Crystal, Case, Functional, Remark, Thermochemical threshold energy at 0 K [eV]
gas-phase dissociative ionization e⁻ + SnEtCl → SnEt⁺ + Cl + 2 e⁻, -, r²SCAN-D4//ωB97X-D3(BJ), not checked against measurements, 10.81
gas-phase dissociative ionization e⁻ + Ir(allyl)(CO) → Ir(CO) + allyl⁺ + 2 e⁻, -, r²SCAN-D4//ωB97X-D3(BJ), not checked against measurements, 11.18
gas-phase ion-pair dissociation e⁻ + HfF2Cl → HfFCl⁺ + F⁻ + e⁻, -, B2GP-PLYP-D3(BJ)//ωB97X-D3(BJ), not checked against measurements, 10.98
gas-phase dissociative electron attachment e⁻ + PhSH → Ph⁻ + SH, parent molecule: benzenethiol, PBE0-D3(BJ)//ωB97X-D3(BJ), not checked against measurements, 2.77